Calculated properties

Task: estimate the GGA-PBEsol result for Ca-doped layered hexagonal ZnS (16.7% of cation sites, layers held flat) (fully relaxed, single Zn40Ca8S48 SQS) (remark: not checked against measurements).
Answer: energy difference from the wurtzite phase, E − E_wurtzite 230.1 meV per formula unit

Q: What does PBEsol with a finer k-mesh on r2SCAN+rVV10 geometries give for a shorted capacitor of wurtzite Al0.67Sc0.33N (0001) between Mo(110) electrodes (8 cation planes thick, ordered alloy with zigzag chains of the rarer cation, bcc Mo strained to fit the film, single domain, with Mg in place of all the outermost cations at its top interface, polarized toward the top interface) (remark: the same calculation in HSE06 missed its lab check; an interface reacted)?
A: The E_C − E_F at the interface that the polarisation points away from is 0.59 eV, the electron barrier Φ_e at the interface with positive bound polarization charge is 0.78 eV, the hole Schottky barrier height with polarization pointing away from the interface is 2.11 eV and the p-type SBH (polarization into the interface) is 1.92 eV.

Q: What does GGA-PBEsol give for the band of the antisymmetric C-H stretch of CH2 bonded to C and O (the lower in wavenumber of 2 such; one mode per cell) at the reacting site after the step O-HfCl3* + glycol → O-HfCl2(OCH2CH2OH)* + HCl (earlier: HfCl4 binds at O-H and loses Cl as HCl) on α-cristobalite SiO2(101) surface with 4.9 single silanol groups per nm² (A_cell = 1.6 nm²) (remark: not checked against measurements; another conformer than in r2SCAN+rVV10; the product may have lower forms; rough, from few k-points)?
A: The in-plane infrared intensity I_x + I_y per cell is 780 km/mol.

Task: estimate the r²SCAN result for Y on Al's site next to interstitial H in wurtzite AlN (P63mc) (charge -1, Cs symmetry, local vibrational mode: the 3rd highest of 3).
Answer: harmonic wavenumber ν̃ 1291 cm^-1 and ω_harm (defect H → D) 955 cm^-1

Task: estimate the HSE06 (partly with r2SCAN force constants) + T-matrix and Boltzmann transport result for Y on B's site in cubic BAs (F-43m) (charge +2, Y relaxed off the site, no free-carrier scattering) (remark: the same calculation in r2SCAN missed its lab check on dopants that give free carriers; rough, as its electronic state depends on the k-points; the force constants are rough).
Answer: critical defect density n_c for a 10% loss of lattice thermal conductivity (LTC) at 300 K 2.4e+17 cm^-3 and critical defect density n_c for a 50% loss of lattice thermal conductivity (LTC) at 300 K 2.5e+18 cm^-3

Q: What does r²SCAN give for an O atom (bonded to 1 In, 2 Ga and 1 Zn; 3.62 Å from the defect) at an O vacancy holding one H (charge +1; as H on metal; the missing O was bonded to 2 Ga and 1 Zn; nearest metals Ga at 1.7 Å, Ga at 2.2 Å, Zn at 2.7 Å, Ga at 2.9 Å and Ga at 3.5 Å) in amorphous In-Ga-Zn oxide (In:Ga:Zn = 1:4:1) (remark: not checked against measurements; a learned potential made the glass; without the cell's charged background, about 0.2 eV higher per unit of positive charge; with the core hole its sign may differ)?
A: The initial-state ΔBE(O 1s) vs. the O mean in the defect-free film is 0.49 eV and the initial-state oxygen 1s core-electron binding energy minus that of the same atom without the defect is 0.40 eV.

Task: estimate the r²SCAN result for a Zn atom (bonded to 5 O; 3.28 Å from the defect) at an O vacancy (charge +2; the missing O was bonded to 2 In and 1 Zn; nearest metals Zn at 2.2 Å, In at 2.6 Å, In at 2.6 Å, Zn at 2.9 Å and In at 3.1 Å) in amorphous oxide with a metal composition of In:Ga:Zn = 3:1:2 (remark: not checked against measurements; a learned potential made the glass; without the cell's charged background, about 0.2 eV higher per unit of positive charge; with the core hole its sign may differ).
Answer: initial-state ΔBE(Zn 1s) vs. the Zn mean in the defect-free film -0.11 eV and initial-state zinc 1s core-electron binding energy minus that of the same atom without the defect 0.24 eV

Q: What does LAK + defect scattering theory give for an added Zn atom in CoSi2 (Fm-3m) (having taken the site of one Co, which it pushed off) (remark: not checked against measurements; less reliable, as a host atom has left its site)?
A: The Δρ_0/c in the dilute limit is 13.4 μΩ cm per at.%.

Q: What does rev-vdW-DF2 give for formation of cyclo[CH2CH2CH2CHCH]* and H* from cyclo[CH2CH2CH2CH2CH]* on the Rh(100) facet?
A: The length of the breaking C-H bond in the transition state is 1.50 Å, the rigid-slab imaginary frequency at the first-order saddle point, given as a positive number is 772 cm^-1, the net Bader charge on the adsorbate in the activated complex is -0.04 e and the ZPE correction to E_a,fwd is -0.11 eV.

Q: What does B3LYP-D4/C-PCM with no outer waters give for aqueous [Ru(C10H13N2O8)(H2O)] (octahedral, doublet, ligand bound by 2 amine N and 3 carboxyl O, protonated at carboxyl O; ligand, in any protonation state: ethylenediaminetetraacetate)?
A: The largest harmonic vibrational wave number ν̃ is 3776 cm^-1.

Task: estimate the r²SCAN result for an In atom (bonded to 5 O and 1 H; to 5 O without the defect; 2.12 Å from the defect) at an O vacancy holding two H (charge 0; as two H on metals; the missing O was bonded to 3 Ga; nearest metals Ga at 1.6 Å, Ga at 2.1 Å, Ga at 2.4 Å, In at 3.3 Å and Ga at 3.4 Å) in amorphous oxide of In and Ga in the atomic ratio 1:1 (remark: such values missed their lab check, which had only other elements; a learned potential made the glass; includes a lasting rearrangement of the glass).
Answer: ¹¹⁵In NMR quadrupolar coupling parameter C_Q -329 MHz and quadrupolar asymmetry parameter η_Q 0.23

Q: What does GGA-PBEsol give for a CuInP2S6-type monolayer of CuBiP2S6 at the transition state of uniform reversal with its dipole like the polar form's (dipole-up polar phase, field D/ε0 applied out of plane, upward positive, no ionic relaxation) (remark: not checked against measurements)?
A: The energy relative to its polar form at -2 V/nm is 155.98 meV per 10-atom cell, the energy relative to its polar form at -1 V/nm is 159.21 meV per 10-atom cell, the energy relative to its polar form at -0.4 V/nm is 161.23 meV per 10-atom cell, the energy relative to its polar form at 0 V/nm is 162.61 meV per 10-atom cell, the energy relative to its polar form at 0.4 V/nm is 164.01 meV per 10-atom cell and the energy relative to its polar form at 1 V/nm is 166.17 meV per 10-atom cell.

Q: What does PBE0-D3(BJ)/SMD//B3LYP-D4 give for the aqueous cleavage of the Si-Si bond of Si(OH)3-SiH2BH3⁻ (a cluster model of boron-doped silicon) by HF2⁻ (3 further explicit waters, etchant at 1 mol/L, an alternative to the lowest path found, associative path) (remark: this method missed its lab check; continuum solvation is poor at so high a charge)?
A: The free energy of activation ΔG_act (25 °C, max. rise from reactants or any prior minimum) is 121.6 kJ mol⁻¹.

Q: What does ωB97M-V//ωB97X-D3(BJ) give for the gas-phase ligand exchange Sc(Me-amd)Cp2 + AlH3 → ScHCp2 + AlH2(Me-amd) (Me-amd: N,N'-dimethylacetamidinate) (remark: not checked against measurements)?
A: The H(products) − H(reactants) at 298 K is 1.9 kJ mol⁻¹, the ΔG of reaction at 100 °C and 1 bar is -6.2 kJ mol⁻¹, the ΔG of reaction at 200 °C and 1 bar is -9.1 kJ mol⁻¹, the ΔG of reaction at 300 °C and 1 bar is -12.0 kJ mol⁻¹ and the ΔG of reaction at 400 °C and 1 bar is -15.1 kJ mol⁻¹.

Q: What does B3LYP-D4/C-PCM with 12 explicit outer waters give for [Zr(C6H5O3)(OH)(H2O)4]2+ in water (pentagonal bipyramidal, singlet, ligand bound by 1 carbonyl O and 1 phenolic O; ligand, in any protonation state: maltolate)?
A: The d_mean(Zr–O_phenolic) is 2.169 Å, the mean Zr–O(carbonyl) bond length is 2.235 Å, the ⟨r(Zr–O_OH)⟩ is 1.934 Å, the Zr–water bond distance (avg.) is 2.249 Å, the n_HB donated to outer-shell waters is 9 and the number of hydrogen bonds donated to the solute by outer-shell water molecules is 3.

Q: What does r2SCAN molecular dynamics give for the recoil ejection of N from the surface of (110) surface of copper, initially bare, with 5.6 nitrogen atoms added per square nanometer (0.72 nm² slab at 0 K, outermost N with 4 bonds to substrate Cu, launched at 5.747 eV along the outward normal, single run)?
A: The normal component of the N kinetic energy after 6.21 fs is 4.83 eV, the normal component of the N kinetic energy after 13.36 fs is 3.17 eV, the normal component of the N kinetic energy after 21 fs is 1.72 eV, the normal component of the N kinetic energy after 34.05 fs is 0.84 eV, the normal component of the N kinetic energy after 50.71 fs is 0.46 eV and the normal component of the N kinetic energy after 73.17 fs is 0.27 eV.